{"formula": "MoNbTe4", "sg": "Cm", "xc": "PBE with spin-orbit coupling", "average spin splitting at the Fermi level (PBE) [meV]": 106}